{"formula": "NaTaSO2", "sg": "No. 123", "case": "+2% (110) biaxial strain, out-of-plane dimension fixed", "xc": "r²SCAN", "energy relative to the unstrained cell [meV/atom]": 11.68, "mean in-plane stress, positive in tension [GPa]": 6.077}
{"formula": "Fe3Co5", "sg": "No. 25", "case": "biaxially strained by +0.8% in the (010) plane", "xc": "MEAM (force field)", "energy relative to the unstrained cell [meV/atom]": 2.629, "mean in-plane stress, positive in tension [GPa]": 4.133}
{"formula": "HfSi2N4", "sg": "Pm", "case": "-1% uniaxial strain along [010]", "xc": "GFN1-xTB (tight binding)", "energy relative to the unstrained cell [meV/atom]": 0.995, "uniaxial stress, positive in tension [GPa]": -2.565}
{"formula": "4H-silicon carbide", "case": "uniaxially strained by +2.4% along [1-100]", "xc": "PW91", "energy relative to the unstrained cell [meV/atom]": 8.405, "uniaxial stress, positive in tension [GPa]": 10.77}
{"formula": "Nb4Te3SSe4", "case": "sheet, +0.8% uniaxial strain along a shortest lattice vector", "xc": "DFT-LDA", "energy relative to the unstrained cell [meV/atom]": 0.240, "uniaxial stress, positive in tension [N/m]": 0.590}
{"formula": "Au2In", "sg": "Amm2", "case": "-3% biaxial strain in the (001) plane", "xc": "PET-MAD-S 1.6 (machine-learned potential)", "energy relative to the unstrained cell [meV/atom]": 8.162, "mean in-plane stress, positive in tension [GPa]": -2.188}
{"formula": "tungsten disulfide", "case": "two-dimensional structure, isotropic in-plane strain of +2%", "xc": "GFN1-xTB (tight binding)", "energy relative to the unstrained cell [meV/atom]": 9.964, "mean in-plane stress, positive in tension [N/m]": 2.584}
{"formula": "L1₁-ordered PtCu", "case": "biaxially strained by +1% in the (0001) plane", "xc": "EAM (force field)", "energy relative to the unstrained cell [meV/atom]": 2.577, "mean in-plane stress, positive in tension [GPa]": 3.181}
{"formula": "Ti2CN", "sg": "No. 166", "case": "uniaxial strain ∥ [1-100]: +4.5%, transverse dimensions constant", "xc": "GFN1-xTB (tight binding)", "energy relative to the unstrained cell [meV/atom]": 24.26, "uniaxial stress, positive in tension [GPa]": 16.20}
{"formula": "YSc2AlN4", "sg": "I4/mmm", "case": "+1% uniaxial strain along [100]", "xc": "PET-OMat-S (machine-learned potential)", "energy relative to the unstrained cell [meV/atom]": 0.982, "uniaxial stress, positive in tension [GPa]": 2.610}
{"formula": "GeSi2O6", "sg": "C222", "case": "-0.75% uniaxial strain along [001]", "xc": "DFT-LDA", "energy relative to the unstrained cell [meV/atom]": 0.200, "uniaxial stress, positive in tension [GPa]": -0.538}
{"formula": "Cd2SeTe", "sg": "No. 156", "case": "+1.6% (0001) biaxial strain, out-of-plane dimension fixed", "xc": "PET-OMat-S (machine-learned potential)", "energy relative to the unstrained cell [meV/atom]": 4.465, "mean in-plane stress, positive in tension [GPa]": 1.301}